Computed values

Task: estimate the rev-vdW-DF2 result for Hf6AlSn (space group Pm-3).
Answer: mean density of states in a window of roughly ±0.4 eV centred on E_F 1.058 states/eV per atom

Q: What does PET-OMAD-S (machine-learned potential) give for orthorhombic VTi₂ZrSi₂Ge₂ (space group Pmm2, #25) (superlattice, 1/1 stacking)?
A: The volume per atom is 15.3 A^3/atom.

Q: What does MEAM (force field) give for CoMn (space group P-6m2)?
A: The volume per atom is 11.5 A^3/atom.

Task: estimate the r2SCAN result for monoclinic Cu₂RbCsS₄ (space group C2/m, #12) (superlattice, 2/2 stacking).
Answer: crystallographic density D_x 2.913 g cm⁻³, mean NN distance 2.506 Å, unit cell dimension a 13.51 Å, lattice parameter b 6.018 Å, length of lattice vector c 13.29 Å and lattice angle β of the conventional cell 90.02 deg